* MgGa2SiN4 (space group I-42m, No. 121): hybrid DFT (HSE06) calculated smallest valence-to-conduction band separation at the same k-point 4.37 eV, calculated electronic band gap Eg with SOC included 4.19 eV
* sulvanite-type Cu3TaSe4 (space group P-43m): hybrid DFT (HSE06) calculated smallest valence-to-conduction band separation at the same k-point 3.10 eV, crystallographic density Dx 6.00 g/cm3, signed distance to the hull of all other phases (positive above) -127 meV/atom